DFT results

[r²SCAN+rVV10] polar orthorhombic (Pca21) Hf0.5Zr0.5O2 with Ba on 3.12% of the cation sites and Ta on 6.25% of the cation sites, stress-free, one quasi-random Zr15Hf14Ta2BaO64 cell, uniform polarization reversal through the tetragonal structure (remark: this method missed its lab check; real films switch at far lower fields): intrinsic coercive field from the path's steepest slope (forward) = 12.2 MV/cm, intrinsic coercive field from the path's steepest slope (backward) = 12.4 MV/cm
[r²SCAN+rVV10 on rev-vdW-DF2 geometries] bare w-ZnO(10-10), ordered monolayer of the phosphonic acid C2H7O3P (R-PO(OH)2 → RPO3H* + H*, R = ethyl, H* on a surface anion), 2.98 molecules/nm², 1 per cell (remark: this kind of calculation missed its lab check; such changes were mostly too negative): change in work function on coating (the step in the vacuum level, with no band bending) = -0.50 eV
[PBEsol on HSE06 geometries] GaP, technetium incorporated on the gallium sublattice, charge -1, spin 1/2, about C3v symmetry, nucleus: P with 1 Tc at 2.29 Å and 3 Ga at 2.34 to 2.37 Å, 2.29 Å from the atom with the most spin, mean of 3 alike: net spin on the atom (in its Voronoi cell) = 0.033 electrons
[r²SCAN molecular dynamics] adsorbate-free buckled-dimer Si(100)-p(2×2) surface, one impact of a neutral 25 eV C atom, normally incident, aimed 1.79 Å from a top-layer Si atom and 0.84 Å from one 1.4 Å deep, substrate temperature 0 K, depths relative to the highest substrate atom, negative above it (remark: one trajectory, not a mean): kinetic energy of the slab (at 0.4 fs) = 0.00 eV, kinetic energy of the slab (at 3.6 fs) = 0.00 eV, kinetic energy of the slab (at 6.6 fs) = 0.01 eV, kinetic energy of the slab (at 9.7 fs) = 0.03 eV, kinetic energy of the slab (at 12.6 fs) = 0.04 eV, kinetic energy of the slab (at 15.6 fs) = 0.06 eV